Simulation summary

Calculations on the ligand transfer F* + AlCl(CH3)2 → CH3* + AlFCl(CH3), which hands CH3 to a top Al atom (originally bonded to 3 O and 3 F; already with 1 CH3 in place of as many F) on fluorine-passivated α-Al₂O₃(0001) with 15.3 fluorine atoms per nm² (cell area 1.37 nm²) with RPBE//r²SCAN+rVV10 (remark: r2SCAN+rVV10 missed its lab check on barriers; a lower path may exist; a surface atom is also pulled from its site; other bonds change too; the product has a lower form) yield an overall activation energy with desorption included, taken as the largest climb from any state to a later one of 1.79 eV. Calculations on the reaction O-H* + Ti(OiPr)4 → O-Ti(OiPr)3* + iPrOH (first ligand exchange) on hydroxylated anatase TiO₂(001) with 4.7 terminal OH/nm² (surface supercell of 1.28 nm²) with r²SCAN+rVV10 (remark: this method missed its lab check on barriers; a barrierless path may exist; a lower path may exist; the path ends above the lowest product, and the step's own rise may be far lower) yield an overall reaction barrier, maximum energy rise from any state to a subsequent state, including product desorption of 1.03 eV. With RPBE//r²SCAN+rVV10, we obtain for the ligand transfer F* + Ga(CH3)3 → CH3* + GaF(CH3)2, which hands CH3 to a top Mg atom (originally bonded to 5 F) on (110) facet of MgF₂ (cell area 1.58 nm²) (remark: r2SCAN+rVV10 missed its lab check on barriers; a higher saddle may lie on the way; a lower path may exist; no saddle was found; the ligand ends on another atom) an overall activation energy with desorption included, taken as the largest climb from any state to a later one of 1.65 eV. With BEEF-vdW on rescaled rev-vdW-DF2 geometries, we obtain for O diffusion into the Pd(111) surface (initial state: most stable surface site, final state: most stable subsurface site down to 2.15 Å, moving atom: the most weakly adsorbed of 3 O per cell (5.0 nm⁻²), others remain adsorbed) (remark: not checked against measurements) an overall classical barrier height (ZPE excluded) of 0.93 eV. Calculations on the etch step *Zr + *OH + HI(g) → *Zr-I + H2O(g) (HI turning OH into H2O) on hydroxylated monoclinic ZrO2(-111), with 4.5 bridging OH per nm² (1.33 nm² cell) with r²SCAN+rVV10 (remark: not checked against measurements; a higher saddle may lie on the way; no saddle was found; the barrier from the intact adsorbed state is unknown) yield an overall activation energy with desorption included, taken as the largest climb from any state to a later one of 0.89 eV. Calculations on the reaction O-Ta(NtBu)(NEtMe)2* + H2O → O-Ta(NtBu)(NEtMe)(OH)* + HNEtMe (co-reactant's ligand exchange; following O-H* + Ta(NtBu)(NEtMe)3 → O-Ta(NtBu)(NEtMe)2* + HNEtMe; the grafted Ta is bonded to one O of the surface) on α-cristobalite SiO₂(101) at a hydroxyl coverage of 4.9 nm⁻² (one OH per silanol Si) (simulation cell of area 1.63 nm²) with rev-vdW-DF2//r²SCAN+rVV10 (remark: r2SCAN+rVV10 missed its lab check on barriers; a higher saddle may lie on the way; a lower path may exist; the path ends above the lowest product, and the step's own rise may be far lower; the reference surface relaxed to a lower form) yield an effective barrier with desorption included (largest climb from any state to a later one along the reaction path) of 0.94 eV. Calculations on outward diffusion of F at the Si-terminated NiSi2(111) surface (the most weakly bound atom of an adsorbed layer of 5.9 F atoms/nm² (3 per cell), with the others left on the surface, from its most stable site up to 2.58 Å deep to that on the surface) with r²SCAN+rVV10 on rescaled rev-vdW-DF2 geometries (remark: not checked against measurements; a whole plane shifted sideways, so it may depend on the slab's size; the saddle leads to a state with another adatom moved) yield an overall classical barrier height (ZPE excluded) of 1.11 eV. Calculations on near-surface N migration away from the bulk at stepped Ir(211) (N coverage 5.5 nm⁻² (4 per cell), least strongly bound atom, lowest-energy site at depth 2.15–4.3 Å → lowest-energy subsurface site at depth ≤ 2.15 Å, others stay on the surface) with BEEF-vdW on rescaled rev-vdW-DF2 geometries (remark: not checked against measurements) yield an overall classical barrier height (ZPE excluded) of 1.54 eV. Calculations on the reaction O-H* + GaBr3 → O-GaBr2* + HBr (first ligand exchange) on hydroxylated β-Ga2O3(010), with 5.8 terminal OH and 5.8 bridging OH per nm² (1.37 nm² cell) with r²SCAN+rVV10 (remark: this method missed its lab check on barriers; a lower path may exist; the path ends above the lowest product, and the step's own rise may be far lower; the saddle may be that of another motion) yield an overall reaction barrier, maximum energy rise from any state to a subsequent state, including product desorption of 1.25 eV. With HSE06-D3(BJ)//r²SCAN+rVV10, we obtain for the ligand transfer F* + Sn(CH3)4 → CH3* + SnF(CH3)3, which hands CH3 to a top Zn atom (originally bonded to 4 F and 1 O) on fluorinated wurtzite ZnO (10-10) surface with an F coverage of 11.9 nm⁻² (cell area 1.34 nm²) (remark: r2SCAN+rVV10 missed its lab check on barriers; a more strongly bound state lies off this path; the surface is metastable, as it has a lower form) an overall activation energy with desorption included, taken as the largest climb from any state to a later one of 1.05 eV. With RPBE on rescaled rev-vdW-DF2 geometries, we obtain for S migration toward the interior of Ti₅Si₃ at its Si/Ti-terminated (0001) facet (2.1 S atoms/nm², from the lowest-energy site within 2.15 Å below the surface to the lowest-energy site at a depth of 2.15–4.3 Å) (remark: not checked against measurements) an overall classical barrier height (ZPE excluded) of 3.47 eV. Calculations on the reaction O-H* + Zr(NEtMe)4 → O-Zr(NEtMe)3* + HNEtMe (first ligand exchange) on a-Ta₂O₅ with 4.7 OH/nm² (surface supercell of 1.27 nm²) with HSE06-D3(BJ)//r²SCAN+rVV10 (remark: r2SCAN+rVV10 missed its lab check on barriers; no saddle was found; one patch of a glass that a learned potential made; the path ends above the lowest product, and the step's own rise may be far lower) yield an overall reaction barrier, maximum energy rise from any state to a subsequent state, including product desorption of 0.99 eV.